Simulation summary

* cubic yttria (Ia-3), Ge replacing Y next to Zr replacing Y, in its lowest form at each charge: DFT-r2SCAN (remark: not checked against measurements) lowest principal value of the defect elastic dipole, q = -2, Fermi energy at the valence-band maximum (expansion positive) -1.9 eV, elastic dipole tensor, middle principal component, q = -2, EF at VBM, positive if the defect expands the lattice 7.4 eV, maximum eigenvalue of the elastic dipole tensor Pij for q = -2 and EF = E_VBM (positive = expansive) 8.8 eV
* tantalum metal (Im-3m), interstitial N at the ⟨100⟩ edge dislocation, Burgers vector ⟨100⟩, line along ⟨011⟩, glide plane (011), one defect per 9.3 Å of line: RPBE on PBEsol geometries (remark: the same calculation in r2SCAN missed its lab check) defect–dislocation binding energy, positive for attraction 0.53 eV
* Zn single atom on a free-standing 1H-MoSe₂ monolayer with a single O-for-Se substitution in the top Se layer: rev-vdW-DF2 on r²SCAN+rVV10 geometries (remark: not checked against measurements) Ea for penetration of the sheet from above, from the landing site 3.92 eV, Ea for penetration of the sheet from below, from the landing site 3.76 eV
* GaAs (F-43m), Sn on Ga's site at the As core of the 30° Shockley partial, Burgers vector 1/6⟨112⟩, line along ⟨110⟩, glide plane (111), core structure: glide set, with its core atoms paired along the line, one defect per 16.0 Å of line: HSE06 on r²SCAN geometries (remark: the same calculation in r2SCAN missed its lab check in Si; the core shifts or is rebuilt, so it depends on the defects' spacing; includes the potential of a charged line, which depends on the cell) defect–dislocation binding energy at midgap EF, q = -1 at the core and q = +1 in the bulk, positive for attraction 0.01 eV, Eb to the dislocation (q = +1, Eb > 0 attractive) -0.02 eV
* amorphous oxide of In and Zn in the atomic ratio 1:2, Zn atom (bonded to 4 O; 3.88 Å from the defect) at an O vacancy (charge 0; the missing O was bonded to 4 Zn; nearest metals Zn at 1.4 Å, Zn at 1.6 Å, Zn at 1.7 Å, Zn at 2.3 Å and Zn at 3.1 Å): DFT-r2SCAN (remark: such values missed their lab check; a learned potential made the glass) ⁶⁷Zn quadrupole coupling C_Q (eQV_zz/h) 33.8 MHz, electric-field-gradient (EFG) asymmetry η 0.25
* zinc-blende InAs (F-43m), Cr on In's site, charge +1, 2 unpaired electrons: DFT-HSE06 Cr–As distance to the 4 nearest As neighbors 2.49 Å, Cr–As bond-stretching stiffness for each of the 4 As atoms closest to Cr 4.6 eV/Å²
* Re (P63/mmc), Mn on Re's site: PBEsol on r²SCAN geometries (remark: not checked against measurements) E_sol(Mn) vs. bulk Mn 0.33 eV
* a 2-atom Zn cluster on Ir(111), unreacted with the surface: r²SCAN+rVV10 (remark: this method missed its lab check) energy of the non-flat (heaped or upright) geometry referenced to the flat-lying geometry 1.33 eV